* aqueous [TeCl6]²⁻, octahedral, singlet: B3LYP-D4/C-PCM with no outer waters harmonic frequency of the highest-energy normal mode 261 cm^-1
* RuSi (Pm-3m, #221), freestanding 0.44-nm-thick (100)-oriented thin film, 3 atomic layers, Si-terminated on both sides, T = 300 K, transport along [010]: RPBE on rescaled r²SCAN geometries (remark: not checked against measurements) G_ball/W (ΔE_F = -0.2 eV) 5.18 G₀/nm, G_ball/W (ΔE_F = -0.1 eV) 5.03 G₀/nm, G_ball/W (ΔE_F = +0.1 eV) 5.38 G₀/nm, G_ball/W (ΔE_F = +0.2 eV) 5.27 G₀/nm
* Mg-Ta co-doped wurtzite AlN with 16.7% Mg and 8.33% Ta on the cation sites, (0001) layer under equibiaxial strain of 0%, one Al36Mg8Ta4N48 special quasi-random cell, domain-wall-free polarity inversion through the h-BN-like layered structure: HSE06 on r²SCAN+rVV10 geometries calculated E_gap (at the transition state) 1.5 eV
* GaCl3 on the bare surface of amorphous InGaZnO4, molecular adsorption, coverage 0.86 nm⁻²: r²SCAN+rVV10 (remark: partly dissociated, with a bond stretched by over 18%; one small patch, and a learned potential made the glass) adsorbate net charge from Bader analysis 0.01 e, VL shift upon adsorption 0.44 eV